{"compound": "Ca2SnPBr3", "space_group": "P4/mmm", "method": "r2SCAN+rVV10", "mean atomic volume [Å³ per atom]": 29.1}
{"compound": "3R-CuAlO2", "method": "WC", "electron effective mass m* [m_e]": 0.64}